DFT results

compound & space group & case & theory & lattice thermal conductivity [W m-1 K-1] & lattice contribution to thermal conductivity in the isotopically pure limit [W m-1 K-1] & lattice thermal conductivity at a grain size of 100 nm [W m-1 K-1] & phonon thermal diffusivity [mm²/s] & volumetric heat capacity at constant volume [MJ/(m³ K)] & heat-capacity-weighted relative anharmonic linewidth (% of phonon frequency) \\
\hline
hexagonal La3BeScS7 & P6_3, no. 173 & at 600 K & r²SCAN & 1.2 & 1.2 & 1.0 & 0.71 & 1.74 & 4.3 \\